Calculated properties

One impact of a neutral 5 eV Cl atom on Si(100)-(2×1) surface with all dimers doubly occupied by F (one per dimer atom) (incident along the normal, on a line that passes 1.31 Å from Si 2.5 Å below the top and 0.63 Å from Si 3.9 Å below the top, slab at 0 K, at the moment of the greatest force on the projectile) was studied in PBEsol on r2SCAN geometries (remark: not checked against measurements; one trajectory, not a mean), where its potential energy change ΔE_pot from the resting slab and far-off projectile equals 1.33 eV.
One impact of a neutral 15 eV He atom on bare W(100) (incident along the normal, on a line that passes 0.46 Å from W at the top and 1.80 Å from W 1.5 Å below the top, slab at 0 K, at the moment of the greatest force on the projectile) was studied in DFT-r2SCAN (remark: not checked against measurements; one trajectory, not a mean), where its potential energy change ΔE_pot from the resting slab and far-off projectile equals 12.79 eV.
Within r2SCAN+rVV10 on r2SCAN geometries, one impact of a neutral 14.3 eV Xe atom on uncovered Pt(111) substrate (incident at 45° from the normal, on a line that passes 1.34 Å from Pt at the top and 1.03 Å from Pt at the top, slab at 0 K, at the moment of the greatest force on the projectile) (remark: not checked against measurements; one trajectory, not a mean) is found to have a potential energy change ΔE_pot from the resting slab and far-off projectile of 5.49 eV.
One impact of a neutral 25 eV H atom on bare monoclinic HfO2(-111) (incident along the normal, aimed at a point 0.1 Å from the highest Hf atom, on a line that passes 1.69 Å from O at the top and 0.10 Å from Hf 0.9 Å below the top, slab at 0 K, at the moment of the greatest force on the projectile) was studied in DFT-r2SCAN (remark: not checked against measurements; one trajectory, not a mean), where its potential energy change ΔE_pot from the resting slab and far-off projectile equals 24.39 eV.
Within RPBE on r2SCAN geometries, one impact of a neutral 35 eV Ar atom on free sheet of graphene (incident along the normal, aimed at a point 0.1 Å from the middle of the widest gap between the top atoms, on a line that passes 1.32 Å from C at the top and 1.36 Å from C at the top, slab at 0 K, at the moment of the greatest force on the projectile) (remark: not checked against measurements; one trajectory, not a mean) is found to have a potential energy change ΔE_pot from the resting slab and far-off projectile of 19.04 eV.